Computed values

Calculations on tetragonal Ta$_{3}$Ni$_{4}$ (I4/mmm, no. 139) with DFT-r2SCAN yield a volume of 14 Å³ per atom.
With DFT-HSE06, we obtain for orthorhombic Co$_{5}$Al$_{6}$ (Immm, no. 71) (under uniaxial strain of +1.6% in the [100] direction) a volume of 12 Å³ per atom.